Simulation summary

With rSCAN, we obtain for ordered Mg0.5Hg0.5SiP2 (I-4) (remark: doubtful: it includes the strain energy of another functional's geometry) a formation energy of -0.3 eV atom⁻¹.
With GAM, we obtain for the Pd-Zn-Cd-Sn compound Pd4Zn2CdSn (P4/mmm) a formation energy of -0.6 eV atom⁻¹.
Calculations on Cd7S2Se2Te3 (R3m) with r²SCAN yield a formation energy of -0.7 eV atom⁻¹.
Calculations on tin lead oxide (Sn5Pb3O12) (P1) with LDA (remark: doubtful: it includes the strain energy of another functional's geometry) yield a formation energy of -1.5 eV atom⁻¹.